First-principles data

Task: estimate the HSE06 result for interstitial hydrogen near the Si(001)/SiO2 interface (model 2) (1.1 Å deep on the Si side of interface 1, 2 Si bonds for q = +1, 1 Si bonds for q = -1, EF = E_VBM(Si), μ from H2 molecules) (remark: one site in one model; includes a wider rearrangement of the stack; not checked against measurements).
Answer: formation energy (charge +1) 0.03 eV and formation energy (charge 0) 0.91 eV

Q: What does HISS give for an O vacancy near the interface of HfO2/SiO2 on the (001) surface of Si (0.1 Å into the amorphous HfO2 from interface 3, the second interface of SiO2 with HfO2, at a site bonded to 2 Hf + 1 Si, Fermi level at the VBM of Si, against O2 molecules) (remark: one site in one model; a lower structure may be missing; not checked against measurements)?
A: The formation energy (charge +2) is 5.44 eV.

Task: estimate the r²SCAN+rVV10//rev-vdW-DF2 result for SiHN(CH2CH(CH3)(O))(CH3)2* on Ni(111) (remark: the same calculation in rev-vdW-DF2 missed its lab check).
Answer: formation energy (against CH4(g), H2O(g), NH3(g), SiH4(g) and H2(g)) 2.49 eV

Q: What does r²SCAN+rVV10//rev-vdW-DF2 give for H adatom on the Ni-terminated (100) facet of δ-Ni2Si, with lattice parameters b < a < c and 5.7 CO per nm² preadsorbed (cell cross-section 1.05 nm^2) (remark: the same calculation in rev-vdW-DF2 missed its lab check on clean surfaces)?
A: The formation energy (against H2(g)) is -0.28 eV and the change in adsorption energy from the clean surface (positive if weaker) is 0.06 eV.

Q: What does r²SCAN+rVV10//rev-vdW-DF2 give for atomic H coadsorbed with a pre-existing N(CH3)2 adlayer (3.7 nm⁻²) on Al-terminated RuAl(100) (cell cross-section 1.07 nm^2) (remark: the same calculation in rev-vdW-DF2 missed its lab check on clean surfaces; the layer has a lower arrangement that the search missed)?
A: The formation energy (against H2(g)) is -0.35 eV and the change in adsorption energy from the clean surface (positive if weaker) is -0.25 eV.

Q: What does rev-vdW-DF2 give for Al(CH2CHCH2) adsorbed on the Al-terminated NiAl(100) surface (remark: this method missed its lab check; some starts fell apart, so it may be short-lived)?
A: The formation energy (against Al(s), CH4(g) and H2(g)) is 1.66 eV.

Task: estimate the HISS result for an O vacancy in amorphous Ga-Sn-Zn oxide (Ga:Sn:Zn = 1:2:4) (mean over sites, Fermi level at the conduction band minimum, against ½O2) (remark: a learned potential made the glass; not checked against measurements).
Answer: formation energy (charge +2) 4.33 eV

Q: What does HISS give for a water molecule added to amorphous gallium–zinc oxide (Ga:Zn = 1:2), either intact or as two hydroxyl groups (at a site beside a void where it rests at charge 0 as two hydroxyls, with O bonded to Ga at 1.90 Å, Zn at 2.03 Å, Zn at 2.44 Å, and O bonded to Zn at 1.99 Å, Zn at 2.05 Å, Zn at 2.36 Å, Fermi level at the conduction band minimum, against water vapour) (remark: a learned potential made the glass; not checked against measurements, and a related check on crystals missed; without dispersion; one site in one model)?
A: The formation energy (charge 0) is -0.71 eV.

Task: estimate the rev-vdW-DF2 result for SiHCH3 adsorbed on tetragonal MoSi2(110) with mixed Mo/Si termination (remark: this method missed its lab check).
Answer: formation energy (against CH4(g), SiH4(g) and H2(g)) -0.93 eV

Task: estimate the optB88-vdW//rev-vdW-DF2 result for OCCHCO on the (100) surface of rhodium (remark: the same calculation in rev-vdW-DF2 missed its lab check).
Answer: formation energy (against H2O(g), CH4(g) and H2(g)) 3.68 eV

Q: What does HSE06+D3(BJ) give for an interstitial H defect in the near-interface region of an amorphous Al2O3/monolayer MoS2 stack (1.0 Å into the amorphous Al2O3 from interface 1, bonded to 1 O at charge +1, bonded to 1 S at charge -1, Fermi level at the VBM of monolayer MoS2, against H2 molecules) (remark: one site in one model; not converged with the cell's size; not checked against measurements)?
A: The formation energy (charge +1) is -2.31 eV.

Q: What does rev-vdW-DF2 give for CH3CH(CH2)CH3 adsorbed on the Al-terminated Ni2Al3(10-11) surface (remark: this method missed its lab check)?
A: The formation energy (against CH4(g) and H2(g)) is 1.55 eV.